DFT results

One NO molecule in densified glassy SiO$_2$ (static structure, most stable location in one simulation box, center-to-nearest-atom distance in undisturbed glass: 2.96 Å, shortest contact: N···O 2.88 Å) was studied in r²SCAN+rVV10 (remark: the glass is a bond-switching model; the search can miss sites where the gas takes an electron or reacts), where its highest harmonic frequency of the guest (host atoms fixed) equals 2000 1/cm, its 2nd largest harmonic wavenumber of the guest species with the host immobilized equals 180 1/cm, its harmonic wavenumber ν̃ of the 3rd highest guest mode in a rigid glass matrix equals 110 1/cm, its 4th highest harmonic vibrational wavenumber of the guest in the rigid glass equals 90 1/cm, its 5th highest harmonic vibrational wavenumber of the guest in the rigid glass equals 90 1/cm and its 6th highest harmonic vibrational wavenumber of the guest in the rigid glass equals 30 1/cm.